First-principles data

- Cs3NaI4 [Pm-3m, cubic]: LDA (remark: doubtful: the cell and its end members may not have kept one structure) mixing energy relative to NaI and CsI in the Fm-3m structure 74.85 meV atom⁻¹